DFT results

SrIn2UBr8 (P-1) was studied in r2SCAN+U, where its magnetic moment at the U site equals 1.97 μB.